Computed values

GGA-PBEsol run on tetragonal Mn4Co3Ni (100) (I4/mmm, tetragonal), 10.0 Å film finished: specific surface energy = 2.64 J m⁻²
r²SCAN run on monoclinic Pt2Ni8Ga (110) (C2/m, monoclinic), 10.4 Å film finished: calculated energy gap = 0.00 eV
HSE run on orthorhombic Rb2KOCl (Cmcm, orthorhombic) finished: mean atomic volume = 29.6 Å³ per atom
MACE-MPA-0 (machine-learned potential) run on orthorhombic NbRhP (Pnma, orthorhombic), neutral O at an interstitial site, 24-atom cell, from the pure elements finished: defect formation enthalpy ΔH_f = 0.03 eV
r²SCAN run on tetragonal V2Ir3Zn (110) (P4/mmm, tetragonal), 7.9 Å film finished: work function = 4.97 eV
r²SCAN run on tetragonal Rh3NiAl4 (P4/mmm, tetragonal), Ir on the Rh site (14-fold site), 1 in 12 finished: lattice constant a = 2.970 Å, c lattice constant = 11.67 Å, average distance from the impurity site to the 14 nearest atoms = 2.741 Å, relative change in volume per atom = 0.080 %
r²SCAN+D3(BJ)-ATM run on hexagonal CaPt2In (P6_3/mmc, hexagonal), Zr on the Ca site, 1 in 8 finished: density of states within about 0.4 eV of the Fermi energy = 0.406 states/eV per atom
r²SCAN run on hexagonal SrCaNI (P-6m2, hexagonal), Br on the I site (next to 6 Ca), 1 in 8 finished: lattice constant a = 3.895 Å, c lattice constant = 14.95 Å, average distance from the impurity site to the 6 nearest atoms = 3.235 Å, relative change in volume per atom = -1.144 %